DFT results

We ran r2SCAN meta-GGA on a dilute Br solute in Ti3AlC2 (P63/mmc) and found that its ΔH_sol(Br on C site) is 1.89 eV, its E_sol(Br_C) at the solubility limit is 3.85 eV and its Br_C defect relaxation volume ΔV_rel is 13.2 Å³.